HfO$_2$/SiO$_2$ on strained Si$_{0.75}$Ge$_{0.25}$(001) lattice-matched in plane to Si, Si dangling bond (backed by one Ge, one O and one Si) with Sb in place of the Si (charge 0; 0.3 Å into the Si0.75Ge0.25 from the Si0.75Ge0.25/SiO2 interface at the channel's upper face; nearest its centre are Sb at 0.0 Å, O at 2.0 Å and Si at 2.6 Å) in a stack / PBEsol on HSE06 geometries (remark: atoms' shifts narrowly missed their lab check; one small model of the interface; the alloy is an ordered stand-in) / defect-induced O 1s BE shift in the initial-state approximation (one atom, 2.0 Å from the defect center) -0.46 eV / defect-induced Si 2p BE shift in the initial-state approximation (one atom, 2.6 Å from the defect center) 0.14 eV / defect-induced Ge 2p BE shift in the initial-state approximation (one atom, 2.6 Å from the defect center) 0.10 eV / defect-induced O 1s BE shift in the initial-state approximation (one atom, 3.0 Å from the defect center) 0.10 eV / defect-induced O 1s BE shift in the initial-state approximation (one atom, 3.2 Å from the defect center) 0.06 eV / initial-state Si 2p core-level shift (CLS) in binding energy due to the defect for a single atom at 3.5 Å from its centre (lower in value of 2 inequivalent sites there) -0.23 eV
(111) face of bare rhodium, ordered monolayer of the amine C8H19N (R-NH2 → RNH2*, R = octyl) / rev-vdW-DF2 (remark: this kind of calculation missed its lab check) / optimal packing density among 4.02, 4.6 and 5.36 (lowest energy per molecule) 4.02 molecules/nm²
aqueous oxidation of the Si-H bond of SiH2(CH3)-H (a cluster model of hydrogen-rich SiC or SiCO) by peracetic acid, 3 extra explicit H2O, [etchant] = 1 M, multistep oxidation pathway / r2SCAN-D4/SMD//B3LYP-D4 (remark: this method missed its lab check) / Gibbs free energy barrier at 25 °C (largest rise from the reactants or any preceding minimum) 118.5 kJ/mol / log₁₀(k$_{TST}$/s⁻¹) per bond (25 °C, [etchant] = 1 M) -8.0
amorphous indium gallium zinc oxide with an atomic ratio of In:Ga:Zn = 1:4:1, Ga atom (with a share of the trapped electrons; neighbours O at 1.91, 1.92 and 1.95 Å; nearest metal Zn at 2.41 Å; 1.73 Å from the defect) at an O vacancy holding one H (charge -1; as H on metal; the missing O was bonded to 2 Ga and 1 Zn; nearest metals Zn at 1.6 Å, Ga at 1.7 Å, Ga at 1.9 Å, Ga at 3.2 Å and Ga at 3.2 Å) / LAK ΔSCF on r2SCAN geometries (remark: not checked against measurements; a learned potential made the glass; metals trap two of the electrons, and in HSE06 such forms are almost never as stable as charge +1; without the cell's charged background, about 0.2 eV higher per unit of positive charge) / Ga 2p chemical shift in binding energy, referenced to the average of all Ga sites in the defect-free film -0.45 eV
O-vacancy defect with NH added, near the a-La$_2$O$_3$/a-SiO$_2$ heterointerface, 1.8 Å from interface 1 on the amorphous La$_2$O$_3$ side / hybrid DFT (HSE06) (remark: one site in one model; the passivant doesn't stay bonded at the defect) / total spin magnetic moment (q = +5) 1 μB / maximum on-site spin moment from Hirshfeld partitioning, on N, charge state +5 0.49 μB
ZrHfO$_4$ [Pc, no. 7], V$_\text{O}$–V$_\text{O}$ center, O sites coordinated by 2 Hf + 2 Zr (mean bond 2.19 Å) and by 2 Hf + 2 Zr (mean bond 2.19 Å), magnetic moment 1 μB for q = -1 and 0 μB for q = -2, q = -2 in its metastable geometry / DD-r2SCAN (remark: one charge is never the lowest (negative U); the host also self-traps holes; such values missed their lab check) / vertical transition energy for radiative hole capture, initial charge state -2 4.91 eV / optical ionization energy (vertical) for hole detrapping from charge -1 6.21 eV
gold (100) surface, bare before adsorption, with 3.0 × 10¹⁴ I atoms/cm² adsorbed, reaction HI(g) → I(surface) + 1/2 H2(g), A = 1.34 nm² per surface cell / r2SCAN+rVV10 (remark: this method missed its lab check) / mean energy change of the reaction on going from zero to this coverage -1.50 eV
bare Ru(0001), O atom (bonded to P, and to Ru of the surface) of intact adsorbed BuPO3H2, coverage 0.63 per nm² / RPBE ΔSCF on r2SCAN+rVV10 geometries (remark: its lab check passed, but had no case like this) / O 1s BE (vs. E$_F$, one-point calibration to experiment) 531.35 eV